DFT results

According to transition-state theory on r2SCAN+rVV10, a single Co adatom on Cu(111) with Bi in a quarter of its top layer (remark: not checked against measurements; the added element's arrangement is assumed; the prefactor is assumed, and may be tenfold off) has a rate per path of exchange with a surface atom (25 °C) of 0.20 s⁻¹, a rate per path of exchange with a surface atom (100 °C) of 88 s⁻¹, a rate per path of exchange with a surface atom (250 °C) of 89000 s⁻¹ and a rate per path of exchange with a surface atom (400 °C) of 4.1e+06 s⁻¹.

According to transition-state theory on RPBE with r2SCAN+rVV10's prefactor, a single Cu adatom on the Al(111) surface whose outermost layer is one-quarter Si (remark: not checked against measurements; the adatom is metastable, as it's lower once it enters or rearranges the surface; it's partly embedded in the top layer; the added element's arrangement is assumed; the prefactor is assumed, and may be tenfold off) has a rate per path of exchange with a surface atom (25 °C) of 1.4e+11 s⁻¹.